Compound & Space group & System & Method & Remark & Result \\
\hline
AgTh2 & I4/mcm & fixed Th2Cu cell & PBEsol & - & density of states N(E) averaged over approximately EF ± 0.2 eV 1.071 states/eV per atom \\
Mg5HgS3Te3 & P3m1 & - & PBEsol & - & heat of formation -0.87 eV atom⁻¹ \\
SnTiBa2O6 & Pmm2 & ε_biax = -2.4% in the (100) plane & MACE-MPA-0 (machine-learned potential) & - & energy relative to the unstrained structure 13.29 meV per atom; average of the two in-plane principal stresses (tension taken as positive) -6.787 GPa \\
rhombohedral SnCdO3 & - & - & PBEsol & doubtful & average nearest-neighbor distance 2.088 Å \\
Sn6Cu5Au & P-3m1 & - & revPBE & - & density of states N(E) averaged over approximately EF ± 0.4 eV 0.312 states/eV per atom \\
ZrPtS2Se2 & - & sheet, +1.5% uniaxial strain along a shortest lattice vector & WC & doubtful & E_vac − E_CBM 5.29 eV \\
Mn & Fm-3m & at 6 GPa & PBEsol & - & density of states N(E) averaged over approximately EF ± 0.2 eV 1.410 states/eV per atom; mean Fermi speed 4.226 10⁵ m/s \\
ordered Si0.1Ge0.9 & Imm2 & ε_biax = -1% in the (100) plane & PBEsol & doubtful: the gap is so narrow that the bands may be crossed or inverted & computed band gap Eg 0.12 eV \\